First-principles data

| Crystal | Space group | System | Method | Remark | Result | measured |
|---|---|---|---|---|---|---|
| InGaAlP₃ (indium gallium aluminum phosphide) | C222 | - | GFN1-xTB (tight binding) | - | shear modulus (VRH average) 33.98 GPa; E_Hill 88.08 GPa; largest normal-mode wavenumber at the simulation cell's Brillouin-zone center 384.6 cm^-1; energy per atom referenced to the Imm2 atomic arrangement -5.552 meV/atom | - |
| Ba₃PbS₄ (barium lead sulfide) | Pm-3m | - | MACE-MPA-0 (machine-learned potential) | - | shear modulus (VRH average) 24.96 GPa; E_Hill 62.76 GPa; C11 91.96 GPa; C12 18.69 GPa; C44 19.22 GPa; ν_VRH 0.257 | - |
| RuZr₂N₃ (ruthenium zirconium nitride) | P-3m1 | - | PET-OMAD-S (machine-learned potential) | - | shear modulus (VRH average) 151.8 GPa; E_Hill 380.8 GPa; C11 480.6 GPa; C12 140.3 GPa; C13 173.1 GPa; C33 393.2 GPa | - |
| SnGe₄C | P3m1 | - | PET-OMat-S (machine-learned potential) | - | shear modulus (VRH average) 26.94 GPa; E_Hill 70.20 GPa; C11 86.44 GPa; C12 42.14 GPa; C13 39.24 GPa; C33 125.5 GPa | - |
| CuAu-type InGaAs₂ | - | - | GGA-PBEsol | doubtful | shear modulus (VRH average) 30.20 GPa; E_Hill 77.84 GPa; C11 102.4 GPa; C12 34.18 GPa; C13 46.76 GPa; C33 92.64 GPa | - |
| ZrPdSi₂ (zirconium palladium silicide) | Pmn2₁ | - | PET-OMat-S (machine-learned potential) | - | shear modulus (VRH average) 52.97 GPa; E_Hill 141.5 GPa; ν_VRH 0.336; aggregate compressional wave velocity VP 5.682 km s⁻¹; polycrystalline shear wave velocity 2.826 km s⁻¹; elastic-constant Debye temperature TD 375.6 K | - |
| ZrPtSi₂ (zirconium platinum silicide) | Pmn2₁ | - | PET-OMat-S (machine-learned potential) | - | shear modulus (VRH average) 54.69 GPa; E_Hill 146.4 GPa; ν_VRH 0.338; aggregate compressional wave velocity VP 5.003 km s⁻¹; polycrystalline shear wave velocity 2.473 km s⁻¹; elastic-constant Debye temperature TD 328.7 K | - |
| Sn₂SSe | P4/mmm | same cell size and shape as Pb₂SSe | LDA | - | shear modulus (VRH average) 29.60 GPa; E_Hill 72.76 GPa; C11 81.95 GPa; C12 41.78 GPa; C13 10.16 GPa; C33 114.9 GPa | - |
| In2TeSe | R3m | - | PET-OMat-S+D3(BJ) (machine-learned potential) | - | shear modulus (VRH average) 14.16 GPa; E_Hill 35.70 GPa; C11 55.65 GPa; C12 19.95 GPa; C13 11.50 GPa; C33 35.13 GPa | - |
| α-ZrNI | Pmmn | - | MACE-MPA-0+D3(BJ) (machine-learned potential) | - | shear modulus (VRH average) 31.97 GPa; E_Hill 81.87 GPa; ν_VRH 0.280 | - |
| ZnSnH₆ (zinc tin hydride) | Imma | - | PET-OMat-S (machine-learned potential) | - | shear modulus (VRH average) 18.29 GPa; E_Hill 43.59 GPa; ν_VRH 0.192; aggregate compressional wave velocity VP 4.250 km s⁻¹; polycrystalline shear wave velocity 2.625 km s⁻¹; elastic-constant Debye temperature TD 350.5 K | - |
| Li₂SnF₆ (lithium tin fluoride) | P-31m | - | r²SCAN | - | shear modulus (VRH average) 42.24 GPa; E_Hill 104.5 GPa; C11 110.6 GPa; C12 32.71 GPa; C13 46.42 GPa | - |
| Al₂GeSiO₇ | Cm | - | MACE-MPA-0 (machine-learned potential) | - | shear modulus (VRH average) 79.06 GPa; E_Hill 203.8 GPa; ν_VRH 0.289; aggregate compressional wave velocity VP 8.445 km s⁻¹; polycrystalline shear wave velocity 4.601 km s⁻¹; elastic-constant Debye temperature TD 691.7 K | - |
| Sn₅Ge₃C₄ | P3m1 | - | MACE-MPA-0 (machine-learned potential) | - | shear modulus (VRH average) 11.91 GPa; E_Hill 33.69 GPa; C11 108.7 GPa; C12 62.06 GPa; C13 44.31 GPa; C33 83.13 GPa | - |
| In₃Ga₂AlAs₆ (indium gallium aluminum arsenide) | C2 | - | PET-OMat-S (machine-learned potential) | - | shear modulus (VRH average) 29.90 GPa; E_Hill 75.62 GPa | - |
| In₂GaAl₃N₆ (indium gallium aluminum nitride) | P3m1 | - | PET-OMat-S (machine-learned potential) | - | shear modulus (VRH average) 87.15 GPa; E_Hill 220.6 GPa; C11 276.2 GPa; C12 97.42 GPa; C13 85.78 GPa; C33 323.6 GPa | - |
| PbSi₇ (lead silicide) | Pm | - | GGA-PBEsol | - | shear modulus (VRH average) 42.73 GPa; E_Hill 108.6 GPa; ν_VRH 0.271; aggregate compressional wave velocity VP 5.961 km s⁻¹; polycrystalline shear wave velocity 3.342 km s⁻¹; elastic-constant Debye temperature TD 395.8 K | - |
| rock-salt ZnO | - | - | LAK | - | shear modulus (VRH average) 75.33 GPa; E_Hill 199.6 GPa; C11 267.6 GPa; C12 151.0 GPa; C44 89.43 GPa | ZnO (P63mc): Young's modulus = 125 GPa (polycrystal, 298 K); ZnO (wurtzite, P63mc): shear modulus = 46.3 GPa (single crystal, 298 K, Hill average from single-crystal constants, ultrasonic pulse) |
| intermetallic AlFeCo₂ | P4/mmm | - | PET-OMat-S (machine-learned potential) | - | shear modulus (VRH average) 99.05 GPa; E_Hill 251.6 GPa; C11 336.5 GPa; C12 72.24 GPa; C13 139.3 GPa; C33 266.2 GPa | - |
| In2NP | P-4m2 | - | PET-OMAD-S (machine-learned potential) | - | shear modulus (VRH average) 39.64 GPa; E_Hill 103.8 GPa; C11 171.1 GPa; C12 36.11 GPa; C13 70.08 GPa; C33 125.6 GPa | - |
| intermetallic TiNbCo₄ | F-43m | - | SevenNet-l3i5 (machine-learned potential) | - | shear modulus (VRH average) 67.87 GPa; E_Hill 182.6 GPa; C11 263.1 GPa; C12 163.7 GPa; C44 83.60 GPa | - |
| NaCl-type CsBr | - | - | GGA-PBEsol | - | shear modulus (VRH average) 5.69 GPa; E_Hill 14.83 GPa; energy per atom referenced to the CsCl-type structure -5.49 meV/atom; ν_VRH 0.304; aggregate compressional wave velocity VP 2.308 km s⁻¹ | CsBr (CsCl structure, Pm-3m): longitudinal speed of sound = 2.464 km/s (polycrystal, derived from elastic constants and density, VRH average); CsBr (Pm-3m): shear modulus = 8.6 GPa, Poisson's ratio = 0.263 (298 K, adiabatic, Hill average of single-crystal elastic constants, ultrasonic); CsBr (cubic, Pm-3m): Young's modulus = 23 GPa (polycrystal, 293 K) |
| wurtzite InSb | P6₃mc | - | PW91 | doubtful | shear modulus (VRH average) 18.29 GPa; E_Hill 47.11 GPa; C11 63.01 GPa; C12 28.52 GPa; C13 18.94 GPa; C33 75.01 GPa | InSb (F-43m): shear modulus = 23 GPa (isotropic average); InSb (zincblende, F-43m): Young's modulus = 61.9 GPa (isotropic polycrystal average) |
| 2H-Ge | - | - | Tersoff (force field) | - | shear modulus (VRH average) 58.08 GPa; E_Hill 138.8 GPa; C11 156.7 GPa; C12 39.40 GPa; C13 31.25 GPa; C33 164.9 GPa | Ge (Fd-3m): shear modulus = 54.6 GPa; Ge (diamond, Fd-3m): Young's modulus = 136 GPa (isotropic polycrystal average) |